## Co8Hf3Sc (space group R3m, no. 160)
DFT (r2SCAN) results
V/N: 14 Å3/atom